Calculated properties

formula; space group; case; measured; method; remark; result
V3FeN; Cmcm; -; -; GGA-PBEsol; -; average DOS within approximately ±0.2 eV of the Fermi level 1.000 states/eV per atom
hexagonal Xe; No. 194; at 8 GPa; -; PET-MAD-S 1.6+D3(BJ) (machine-learned potential); -; mean atomic volume 36.9 Å^3/atom
V4NiGaC2; P-6m2; -; -; SevenNet-0 (machine-learned potential); -; bulk modulus B0 176 GPa
trigonal TaSiC2; No. 156; +1.6% biaxial strain in the (0001) plane; -; rev-vdW-DF2; -; average DOS within approximately ±0.4 eV of the Fermi level 0.317 states/eV per atom
SiO2; Fd-3m; -; SiO2 (amorphous): band gap = 8.9 eV (approximate); GGA-PBEsol; -; calculated band gap Eg 5.43 eV
monoclinic CuSnBiSb; No. 6; -; -; r²SCAN; doubtful: it includes the strain energy of another functional's geometry; E_f 0.16 eV/atom
cubic Pb2CdSeO6; No. 225; -; -; GGA-PBEsol; -; lowest zone-center optical phonon frequency (negative if imaginary) -172.6 cm^-1
hexagonal NbMo2Se4Te2; No. 187; -; -; HSE06+D3(BJ); -; "average DOS within approximately ±0.2 eV of the Fermi level 0.110 states/eV per atom; spin polarization near the Fermi level -15.04 %; largest on-site spin moment 0.400 μB"
cubic Zn3CuO; No. 221; -; -; HSE; -; average DOS within approximately ±0.2 eV of the Fermi level 0.153 states/eV per atom
triclinic KSeO4; No. 2; -; -; PET-MAD-S 1.6 (machine-learned potential); -; mean atomic volume 17.0 Å^3/atom
rhombohedral MgZn3S2Te2; No. 160; -; -; GGA-PBEsol; -; electron effective mass 0.13 m_e
rhombohedral KNaSr2Cl6; No. 146; -; -; GGA-PBEsol; -; mean atomic volume 30.5 Å^3/atom